Calculated properties

With r2SCAN+rVV10, we obtain for SiMe4 adsorbed on bare anatase TiO2(101) (coverage 0.86 × 10¹⁴ cm⁻², molecular state) a surface deformation energy of 0.04 eV, an adsorbate preparation energy of 0.03 eV, an E_int between the deformed adsorbate and surface of -0.73 eV and a nonlocal vdW term of the adsorption energy of -0.35 eV.
With transition-state theory on r2SCAN+rVV10, we obtain for MoO2Cl2 adsorbed on a full inhibitor layer of benzotriazole (bound by benzotriazole + OH* → C6H4N3* + H2O; 2.1 per nm²) on a-SiO2 (4.1 OH/nm²) (surface cell area 1.45 nm², p = 10 Pa) (remark: not checked against measurements; one patch of a glass that a learned potential made; the slab has a lower form; with estimated vibrations) a log10 of the equilibrium fractional coverage of the molecular (non-dissociated) precursor state at 400 °C, ignoring its reactions of -4.8.
With transition-state theory on optB88-vdW//r2SCAN+rVV10, we obtain for the reaction triazole → C2H2N3* + H* (by N-H scission, with the H going to the surface's N; triazole = 1,2,4-triazole) on clean TiN(100) (surface cell area 1.16 nm², p = 10 Pa) (remark: r2SCAN+rVV10 missed its lab check on sticking probabilities) an E_a(from adsorbed state, 250 °C) in the Arrhenius rate law of 0.18 eV, a log10 of the rate constant from the adsorbed state in s⁻¹ at 250 °C of 11.1, a log10 k_r (reverse reaction, k_r in s⁻¹) at 250 °C of 9.8 and a log10 of the site-normalized forward reaction rate in s⁻¹ at 250 °C, treating the reaction as irreversible of 4.4.
With r2SCAN-D4//ωB97X-D3(BJ), we obtain for the gas-phase dissociative ionization e⁻ + NsBu2 → CH3CH2CH(CH3)N + CH3CHCH2CH3⁺ + 2 e⁻ (parent molecule: di-sec-butylaminyl radical) (remark: not checked against measurements) a thermodynamic threshold (T = 0 K) of 10.18 eV.
Calculations on a shorted capacitor of tetragonal (P4mm) BaTiO3 (001) between Ir-ended IrAl(001) electrodes (17 cation planes thick, ending in BaO, CsCl-type IrAl strained to fit the film, abrupt single-domain model, planes counted from the interface that the polarization points away from) with r2SCAN+rVV10 (remark: not checked against measurements; the electrode is strained by up to 6.2%) yield a DOS at the Fermi level in cation layer 7 of 7.6e-05 per eV per cation, a DOS at the Fermi level in cation layer 8 of 0.00060 per eV per cation, a DOS at the Fermi level in cation layer 9 of 3.8e-06 per eV per cation, a DOS at the Fermi level in cation layer 10 of 1.9e-05 per eV per cation, a DOS at the Fermi level in cation layer 11 of 2.1e-07 per eV per cation and a DOS at the Fermi level in cation layer 12 of 5.1e-05 per eV per cation.
With rev-vdW-DF2 on r2SCAN+rVV10 geometries, we obtain for one platinum atom on an unsupported 1H-WSe2 monolayer with two neighbouring selenium vacancies on the upper side (remark: the same calculation in r2SCAN+rVV10 missed its lab check) a −ΔE_ads at the most stable site, relative to the free atom of 6.00 eV and an energy of the lowest-energy site referenced to the adatom on the pristine sheet of -3.34 eV.
Calculations on the dissociation of SiIN(C(CH3)(NCH3))(CH3)* into Me-amd* and SiI* on Ni/Si-terminated NiSi(111) (Me-amd: N,N'-dimethylacetamidinate) with r2SCAN+rVV10//rev-vdW-DF2 (remark: the same calculation in rev-vdW-DF2 missed its lab check; the surface itself rearranges; a lower path, on which other bonds change too, may exist) yield a barrier height from the adsorbed reactant to the transition state of 0.46 eV.
Calculations on AlN in the flat-layer P6_3/mmc-type hexagonal structure (planarity imposed), 25% of cation sites occupied by Sc (epitaxial constraint: wurtzite-phase (0001), biaxial strain +3%, single quasirandom configuration, Al36Sc12N48) with HSE06 on r2SCAN+rVV10 geometries (remark: this method missed its lab check) yield a calculated band gap E_g (counting any defect levels) of 2.91 eV.
With ωB97M(2)//PBE0-D3(BJ), we obtain for the gas-phase reaction CoCp(cod) → CoCp + cod (cod: 1,5-cyclooctadiene) (remark: not checked against measurements; far from the other functionals) a BDE at 298 K of 438.5 kJ mol⁻¹.
Calculations on an O atom (bonded to 2 In and 1 Ga at 1.86 to 2.18 Å) in amorphous In-Ga-Zn oxide (In:Ga:Zn = 2:1:1) (defect-free, quenched sample 6) with HSE06 on r2SCAN geometries (remark: such values missed their lab check; a learned potential made the glass) yield a ¹⁷O NMR quadrupolar coupling parameter C_Q of 5.24 MHz.
With PBEsol on rescaled r2SCAN geometries, we obtain for the N interstitial in AuAl2 (space group Fm-3m, no. 225) (p(NH3) = p(H2) = 1 bar, assuming no compound formation) (remark: not checked against measurements) a common logarithm of the equilibrium N-to-host atom ratio in solid solution at 100 °C of -27.7, a common logarithm of the equilibrium N-to-host atom ratio in solid solution at 400 °C of -14.3 and a common logarithm of the equilibrium N-to-host atom ratio in solid solution at 800 °C of -7.9.
With DFT (r2SCAN), we obtain for Hf-doped InGaZnO4 (R3m, 4% of Ga sites, 4.9×10²⁰ cm⁻³) (crystal with separate Ga and Zn layers, neutral dopants in a periodic supercell, undoped r2SCAN lattice parameters, without SOC) (remark: not checked against measurements) a host-core-aligned shift of the valence band maximum (VBM) with doping of -0.015 eV, a valence-band-edge spectral weight after doping of 97 %, a Hf-projected weight of the valence-band edge of 0.1 %, a CBM energy of the doped crystal relative to the pristine CBM, after alignment at the host cores of 0.012 eV, a band-unfolding weight of the CBM state of 99 % and a Hf-projected weight of the conduction-band edge of 0.4 %.
With rev-vdW-DF2, we obtain for an adsorbed layer of N(CH3)3 on Al-terminated Al3Ta(110) (1.4 nm² of surface per periodic cell) a surface work function at 2.9 adsorbates/nm² of 2.03 eV.
With transition-state theory on HSE06-D3(BJ)//r2SCAN+rVV10, we obtain for the reaction O-H* + Ru(tmm)(CO)3 → O-Ru(CO)3(tmm·H)* (Ru(tmm)(CO)3 = tricarbonyl(trimethylenemethane)ruthenium) at a full inhibitor layer of (dimethylamino)trimethylsilane (bound by SiMe3(NMe2) + H* → SiC3H9* + C2H7N; 2.7 per nm²) on amorphous WO3 slab with a surface OH density of 4.1 per nm², modeling the native oxide on tungsten (surface cell area 1.46 nm², p = 10 Pa) (remark: not checked against measurements; a higher saddle may lie on the way; one patch of a glass that a learned potential made; the product can fall back, so it assumes a further step that takes 1 s; with estimated vibrations) a log10 of the net rate per site in s⁻¹ at 150 °C, for this reaction in the absence of competing ones of -44.5, a log10 of the net rate per site in s⁻¹ at 250 °C, for this reaction in the absence of competing ones of -38.7 and a log10 of the net rate per site in s⁻¹ at 350 °C, for this reaction in the absence of competing ones of -34.7.
Calculations on the Si-terminated NiSi2(111) surface with one Si atom at 1.4 Å depth replaced by B with rev-vdW-DF2 yield a B height above the topmost atoms of the clean surface of -0.76 angstrom, a B displacement from the ideal lattice site of 0.68 angstrom, a B–Ni NN distance of 2.15 angstrom, a B–Si NN distance of 2.31 angstrom, a net charge on boron (Bader partitioning) of -0.27 e and a maximum relaxation distance of any host atom of 0.11 angstrom.
Calculations on the metal atom (of those within 4 Å) whose 1s level changes most at an O vacancy (charge +2) in amorphous InGaZnO4 with HSE06 on r2SCAN geometries (remark: such values missed their lab check; a learned potential made the glass; some sites include a lasting rearrangement of the glass) yield a mean absolute ⁷¹Ga NQCC (C_Q) across 11 sites where that atom is Ga of 32.8 MHz, a minimum magnitude of C_Q(⁷¹Ga) over 11 such Ga sites of 10.8 MHz, a largest magnitude of the ⁷¹Ga quadrupole coupling constant C_Q over 11 sites where the metal is Ga of 68.7 MHz and a 1σ scatter in the magnitude of C_Q(⁷¹Ga) over 11 sites occupied by Ga of 22.0 MHz.